[transition-state theory on ωB97M-V//r²SCAN+rVV10] amorphous HfO2 with 6.7 OH per 100 Å² of surface, HfCl4 adsorbed on a full inhibitor layer of 1,2,4-triazole (bound by triazole + OH* → C2H2N3* + H2O; 4.2 per nm²), A = 1.19 nm² per cell (remark: not checked against measurements; one patch of a glass that a learned potential made; with estimated vibrations): Arrhenius activation energy of molecular desorption (250 °C) = 1.50 eV, log10 of the rate constant of molecular desorption in s⁻¹ (150 °C) = 0.3, log10 of the rate constant of molecular desorption in s⁻¹ (250 °C) = 3.7, log10 of the rate constant of molecular desorption in s⁻¹ (350 °C) = 6.0